Computed values

r2SCAN meta-GGA gives La2Au2Sn in Immm a field gradient Vzz (Au) of 22.2 ×10²¹ V/m² and a field gradient's asymmetry (Au) of 0.18. HSE06 hybrid DFT predicts that the Mn_i defect in c-silicon has a transition level above valence band (+2/+1) of 0.40 eV, a transition level below conduction band (+2/+1) of 0.75 eV, a transition level above valence band (+1/0) of 0.95 eV and a transition level below conduction band (+1/0) of 0.19 eV. In the lab, Si (Fd-3m) shows a defect level above the valence band of 0.25 eV (for Mn, double donor (+/++), interstitial), a defect level above the valence band of 0.27 eV (for Mn, double donor, interstitial), a defect level above the valence band of 0.75 eV (for Mn, donor (0/+), interstitial) and a defect level below the conduction band of 0.42 eV (for Mn, donor, 0/+, interstitial).